YSc$_{2}$InN$_{4}$ (space group I-4m2) was studied in PET-OMat-S (machine-learned potential), where its volume equals 12.8 Å³ per atom.